Sr2AuN (Cmcm) / r2SCAN, from the Fermi surface / mean plasma energy ħω_p 0.83 eV